Calculated properties

Crystal, Space group, System, Method, Remark, Density of states N(E) averaged over approximately EF ± 0.4 eV [states/eV per atom], Spin polarization P close to the Fermi level [%], net magnetic moment of the simulation cell (spin only) [μB], Maximum local spin moment [μB]
Ti5CoIn2N2, No. 139, "Zr substitutional on Ti (site 2 of 2), 5% Zr substitution", WC, not the ground state, 0.947, -9.73, 5.483, 0.742